Sc8InGaAl2N12 (space group P-1, triclinic)
functional: PBE0
remark: doubtful: it includes the strain energy of another functional's geometry
E_mix (ref. Sc4InAlN6 and Sc4GaAlN6, both C2/m): 5.307 meV/atom